When substitutional Nb on the Se site in freestanding 2H-WSe$_2$ monolayer is calculated with r²SCAN+rVV10 + SOC (remark: such values missed their lab check), the (0/+) defect level above the top of the valence band is 0.40 eV, the (0/+) defect level below the bottom of the conduction band is 1.01 eV, the (+1/0) transition level referenced to vacuum is -4.69 eV, the (-/0) defect level above the top of the valence band is 1.55 eV, the (-/0) defect level below the bottom of the conduction band is -0.14 eV and the (0/-1) transition level referenced to vacuum is -3.54 eV.
We ran r²SCAN+rVV10 on the reaction [C8H20NSi]* + HfCl4 → Cl* + [C8H20NSi]HfCl3* at a full inhibitor layer of butyl(dimethylamino)dimethylsilane (bound by SiMe2(nBu)(NMe2) → SiC8H20N* + ½ H2; 2.0 per nm²), less one molecule per cell, on bare W(110) (1.48 nm² cell) (remark: not checked against measurements) and found that its energy change of reaction from isolated reactants to adsorbed products is 0.04 eV.
We ran r²SCAN+rVV10//rev-vdW-DF2 on the loss of one I atom from adsorbed AlFI$_3$ to the Al/Ir-terminated IrAl(110) surface, leaving AlFI$_2$* and I* (remark: this method puts whole depositions too far uphill; a bond is so stretched that an adsorbate may be little more than its pieces) and found that its Δ$_r$E for separately adsorbed species is -0.45 eV.
When fluorine incorporated in place of oxygen in an amorphous oxide of In, Ga and Zn in the atomic ratio 5:1:6 (O site with d(O–Ga) = 1.84 Å and d(O–In) = 2.06, 2.16 Å in the defect-free cell) is calculated with HSE06 hybrid DFT (remark: a learned potential made the glass; not checked against measurements; one site in one model; includes a lasting rearrangement of the glass), the energy of reaction of ½F$_2$ with the oxygen vacancy of charge 0 to give a filled site of charge +1 (Fermi level at the bottom of the conduction band, negative if energetically favourable) is -3.53 eV and the energy of reaction of ½F$_2$ with the oxygen vacancy of charge +2 to give a filled site of charge +1 (Fermi level at the bottom of the conduction band, negative if energetically favourable) is -4.25 eV.
When the gas-phase reaction TiCl4 + C6H5OH → Ti(OC6H5)Cl3 + HCl (second reactant: a molecular model of a phenolic hydroxyl; surface modeled: an oxidised carbon mask, or a resist) is calculated with ωB97X-D3(BJ), the ΔS$_{rxn}$ at 298 K and 1 bar is 4.6 J/(mol K) and the zero-point energy difference (products minus reactants) is -12.3 kJ/mol.
We ran DFT (PBEsol) on the Σ3 (111)[1$\bar{1}$0] symmetric tilt CSL boundary in CsCl-type NiAl with Ni substituted by W (area per solute atom of 0.57 nm²) (remark: not checked against measurements) and found that its solute-induced change in the work of separation per solute atom in the Rice-Wang model, lowest-energy site on either fracture surface (negative = embrittling) is -0.20 eV.
When an anatase cell of 8 TiO$_2$ units with 3 of its titanium atoms replaced by silicon (P2, one SQS, σ$_{ij}$ = 0, ideal anatase frame with a ≤ b) is calculated with r²SCAN+rVV10 (remark: not checked against measurements), the unit-cell edge length a is 3.668 angstrom, the lattice parameter b is 3.668 angstrom, the cell parameter along the c axis is 9.101 angstrom, the V per formula unit is 30.62 Å³ and the max. cell-angle deviation from 90° is 0.2 °.
When the gas-phase dissociative electron attachment e⁻ + GeCl3(OPh) → GeCl3 + OPh⁻ is calculated with PBE0-D3(BJ)//ωB97X-D3(BJ) (remark: not checked against measurements), the thermochemical reaction threshold ΔE(0 K) is 0.51 eV.
We ran optB88-vdW//rev-vdW-DF2 on the conversion of adsorbed CH$_2$CHCH$_2$ and adsorbed oxygen into adsorbed CH$_2$CHCH and adsorbed OH on Ni(111) (remark: not checked against measurements) and found that its Δ$_r$E for separately adsorbed species is 0.23 eV.
We ran r²SCAN on r²SCAN+rVV10 geometries on one He atom in a-Ga$_2$O$_3$ (at the bottleneck of one simulation cell, within a ring of 4 Ga and 4 O, centered 1.59 Å from the nearest atom of the unperturbed glass, shortest contact He···O 2.06 Å) (remark: not checked against measurements; a learned potential made the glass) and found that its percolation barrier for permeation through the glass, measured from the free gas is 1.46 eV and its overall diffusion barrier along the optimal minimum-energy path (MEP) through the glass, referenced to the lowest-energy site is 1.32 eV.
We ran rev-vdW-DF2 on subsurface interstitial O under the ferromagnetic Co(0001) surface (2.1 O atoms/nm², most stable site 2.15 to 4.3 Å deep) (remark: this method missed its lab check on pure metals) and found that its O absorption energy relative to H$_2$O(g) − H$_2$(g) (negative if exothermic) is 2.21 eV and its energy difference ΔE with respect to O at the surface adsorption site is 2.59 eV.
We ran rev-vdW-DF2 on loss of one H atom from adsorbed CH$_4$ to the surface, forming CH$_3$* and H*, on Si-terminated WSi$_2$(112) in the tetragonal phase (remark: not checked against measurements) and found that its Δ$_r$E for separately adsorbed species is -0.87 eV.
When the gas-phase reaction SbH2(NHMe) → SbH + MeNH2 is calculated with PBE0-D3(BJ), the modulus of the imaginary harmonic frequency of the transition structure is 1499 cm⁻¹, the breaking Sb-H bond length in the transition state is 1.810 angstrom, the breaking Sb-N bond length in the transition state is 2.190 angstrom and the forming N-H bond length in the transition state is 1.479 angstrom.
When a Cl atom (bonded to 2 Ir of the surface) of reacted SiMeCl3 (split into CH3Cl2Si (on Ir and O) and Cl (on Ir)) on Ir(111), with a quarter layer of O in fcc hollows (2×2) (coverage 0.98 per nm²) is calculated with PBEsol ΔSCF on r²SCAN+rVV10 geometries (remark: not checked against measurements; other products may be lower), the core-level Cl 2p3/2 binding-energy shift (relative to Cl bonded to Si in gaseous SiMeCl3, after adding the adsorbate-free surface's work function) is -2.29 eV.
When gaseous P(NMe2)2⁻ (singlet, anion of: bis(dimethylamido)phosphorus) is calculated with ωB97X-D3(BJ), the Hirshfeld charge on P is -0.30 e and the Hirshfeld group charge per coordinated dimethylamide is -0.35 e.
We ran transition-state theory on rev-vdW-DF2//r²SCAN+rVV10 on the reaction [C6H14Si]H* + RuO4 → [C6H14Si]ORuO2(OH)* at a full inhibitor layer of butyl(dimethylamino)dimethylsilane (bound by SiMe2(nBu)(NMe2) + H* → SiC6H15* + C2H7N; 2.1 per nm²) on amorphous SiO$_2$ surface with an OH density of 4.1 nm⁻² (1.45 nm² supercell, gas pressure 10 Pa) (remark: not checked against measurements; one patch of a glass that a learned potential made; the slab has a lower form; with estimated vibrations) and found that its Arrhenius activation energy of the reaction from the adsorbed state at 250 °C is 0.88 eV, its log k (base 10, k in s⁻¹) for the surface reaction from the adsorbed state at 250 °C is 4.2, its log10 of the back-reaction rate constant in s⁻¹ at 250 °C is 0.9 and its log10 of the gross forward rate per site in s⁻¹ at 250 °C, not corrected for the reverse reaction is -3.3.
We ran r²SCAN+rVV10 on the 7-cation-layer free-standing (110) slab of NaCl-type GaN (Fm-3m) (clean surface) (remark: not checked against measurements; it may have no barrier to the lower form; only metastable) and found that its layer-resolved ECoN averaged over both slab faces, cation layer 1 from the surface is 3.9, its layer-resolved ECoN averaged over both slab faces, cation layer 2 from the surface is 5.6, its layer-resolved ECoN averaged over both slab faces, cation layer 3 from the surface is 6.0 and its layer-resolved ECoN averaged over both slab faces, cation layer 4 from the surface is 6.0.
We ran RPBE on Ru_3 cluster on the clean ZrN(100) surface (unreacted on the surface) (remark: the same calculation in r2SCAN+rVV10 missed its lab check; the program warned about an electronic state) and found that its energy of the heaped or upright form less the flat-lying form is 0.64 eV.
When the gas-phase dissociation GaCl2(NEt2)⁻ → GaCl2 + NEt2⁻ is calculated with ωB97M-V//ωB97X-D3(BJ) (remark: not checked against measurements), the ΔE of dissociation at 0 K is 3.63 eV.
When the bcc Mo(110) / Hf-terminated CuAl2-type Hf2Si(110) junction (layers bottom-up, 10:3 surface cells, max. strain 1%, close-packed directions parallel) is calculated with PBEsol + Landauer transport (remark: the same calculation in r2SCAN missed its lab check on sharp joins of pure metals; an idealized interface; a lower structure may exist), the RA is 4.23 fΩ m², the average reflection probability R for electrons incident from the lower Mo side is 86.6 %, the average reflection probability of electrons arriving from the overlying Hf$_2$Si is 46.3 % and the conductance per area from the Landauer formula is 0.1573 ×10¹⁵ S/m².
When the gas-phase dissociative electron attachment e⁻ + HfOBr2 → HfBr2 + O⁻ is calculated with PBE0-D3(BJ)//ωB97X-D3(BJ) (remark: not checked against measurements), the thermochemical reaction threshold ΔE(0 K) is 5.86 eV.
We ran PBE0-D3(BJ)//ωB97X-D3(BJ) on the gas-phase dissociative ionization e⁻ + SiMe3(NiPr2) → SiMe2(NiPr2)⁺ + CH3 + 2 e⁻ (remark: not checked against measurements) and found that its thermochemical reaction threshold ΔE(0 K) is 8.94 eV.
When pseudomorphic V on Ni(110) (2 monolayers) is calculated with r²SCAN+rVV10, the work function (WF) is 3.98 eV, the nearest-neighbour distance between first-layer atoms and substrate Ni atoms is 2.48 angstrom, the mean Bader charge per first-layer atom is 0.44 e, the surface-layer spin moment per atom, magnitude, from Hirshfeld analysis is 1.70 μB and the ε$_d$ − E$_F$ (top layer) is 0.67 eV.
We ran PBEsol + Landauer transport on the asymmetric 43.1° grain boundary (3 -15 5)/(13 -9 3) (Σ37) in CsCl-type RuAl (remark: the same calculation in r2SCAN missed its lab check on pure metals' clean boundaries) and found that its RA is 1.53 fΩ m², its 1 − T̄ for electrons incident from the (3 $\bar{1}$5 5) grain (T̄ = mean transmission probability) is 66.8 %, its 1 − T̄ for electrons incident from the (13 $\bar{9}$ 3) grain (T̄ = mean transmission probability) is 67.8 % and its conductance per area from the Landauer formula is 0.4390 ×10¹⁵ S/m².
When orthorhombic antipolar HfO$_2$ (space group No. 61, Pbca) containing yttrium on 3.12% and tantalum on 3.12% of its cation sites (zero external stress, random alloy modelled by one Hf$_{30}$YTaO$_{64}$ SQS) is calculated with HSE06 on r²SCAN+rVV10 geometries (remark: not checked against measurements), the highest occupied state relative to that of the ferroelectric Pca2_1 phase (anion alignment) is -0.13 eV and the conduction band edge relative to that of the polar Pca21 phase, with levels aligned at the anions is -0.05 eV.
We ran LAK on r²SCAN geometries on an O atom (bonded to 2 In and 1 Zn; 3.66 Å from the defect) at an O vacancy (charge +2; the missing O was bonded to 3 In and 1 Zn; nearest metals Zn at 2.1 Å, In at 2.2 Å, In at 2.3 Å, In at 2.3 Å and Ga at 3.4 Å) in a-In–Ga–Zn–O with cation ratio In:Ga:Zn = 10:1:1 (remark: such values missed their lab check; a learned potential made the glass) and found that its C_Q (e²qQ/h) of ¹⁷O is 4.57 MHz.
When Al-doped InGaZnO$_4$ (R3m, 11.1% of Zn sites substituted, 1.4×10²¹ cm⁻³) (crystalline, separate Ga and Zn layers, periodic dopants (q = 0), undoped r2SCAN cell, w/o SOC) is calculated with TASK on r²SCAN geometries (remark: the same calculation in HSE06 missed its lab check), the E$_F$ relative to the VB edge is 3.987 eV, the blue shift of the absorption edge is 1.331 eV, the electron optical effective mass is 0.478 m_0 and the unscreened plasma energy ħω_p is 1.98 eV.
We ran r²SCAN+rVV10 on wurtzite-type Al$_{0.75}$Sc$_{0.25}$N containing Hf at 6.25% of cation sites and charge-balancing cation vacancies at 2.08% of cation sites (film orientation (0001), +1% biaxial strain, single quasi-random Al$_{32}$Sc$_{12}$Hf$_3$N$_{48}$ supercell, mono-domain) (remark: not checked against measurements) and found that its C11 is 297 GPa, its C12 is 146 GPa, its C13 is 126 GPa, its C33 is 200 GPa and its C44 is 114 GPa.
We ran HSE06 on r²SCAN geometries on an O atom (bonded to 1 Ga and 2 Zn; 3.91 Å from the defect) at interstitial H (charge -1; as H on metal; nearest metals Zn at 1.6 Å, Zn at 1.7 Å, Zn at 2.4 Å, Zn at 2.8 Å and Ga at 3.5 Å) in gallium zinc oxide (amorphous, 2 Ga per 1 Zn) (remark: such values missed their lab check; a learned potential made the glass; usually not the lowest form at this charge; includes a lasting rearrangement of the glass) and found that its C_Q (e²qQ/h) of ¹⁷O is -3.77 MHz.
When the gas-phase reaction GaMe2(OiPr) + NH3 → GaMe(NH2)(OiPr) + CH4 is calculated with transition-state theory on r²SCAN-D4//PBE0-D3(BJ) (remark: not checked against measurements; the barrier from the reactants' complex may be much higher), the base-10 logarithm of the per-molecule reaction rate in s⁻¹ at 200 °C and p(co-reactant) = 100 Pa is -6.1, the base-10 logarithm of the per-molecule reaction rate in s⁻¹ at 300 °C and p(co-reactant) = 100 Pa is -4.6 and the base-10 logarithm of the per-molecule reaction rate in s⁻¹ at 400 °C and p(co-reactant) = 100 Pa is -3.6.
We ran r²SCAN ΔSCF on HSE06 geometries on a Si atom (bonded to 4 Si at 2.35 to 2.36 Å; 7.2 Å into the Si from the Si/SiO2 interface at the channel's lower face) in a stack of HfO2/SiO2 on Si(001) (model 2) (remark: atoms' shifts narrowly missed their lab check; one small model of the interface; the frozen core made Si's shifts 12% too large in test molecules) and found that its Si 2p core-level shift with respect to the mean binding energy in the silicon interior is -0.01 eV.
When an interstitial H atom adjacent to Sr at the Hf position in m-HfO$_2$ (charge -1, C1 symmetry, local vibrational mode: the 2nd highest of 2, a bend or wag of H across its bond to O) is calculated with r2SCAN meta-GGA, the ν$_{harm}$ is 883 cm⁻¹ and the harmonic frequency ω with an O atom 0.97 Å away from the defect's H labeled as ¹⁸O instead of ¹⁶O is 880 cm⁻¹.